First-principles data

According to HSE06, a Si3≡C• dangling bond near the SiO2/4H-SiC polar-face interfaces, model 3 (0.7 Å into the 4H-SiC from interface 2, the C face, (000-1), of 4H-SiC against SiO2, total charge +1, reaction: C-H → bare C + H in a nearby bond) (remark: one path at one site in one model; the bonds that change differ from those named; this method missed its lab check) has an activation barrier in the forward direction of 3.17 eV.
According to r2SCAN, a near-interface Si dangling bond backed by three Si, SiO2 on Si(001), model 3 (0.8 Å into the Si from interface 2, total charge 0, reaction: Si• + H2O → Si-OH + H) (remark: one path at one site in one model; the bonds that change differ from those named; the released atom ends up bonded, not free; an end point may not be fully relaxed; the reactants have a lower arrangement; not checked against measurements) has an activation barrier in the forward direction of 0.86 eV.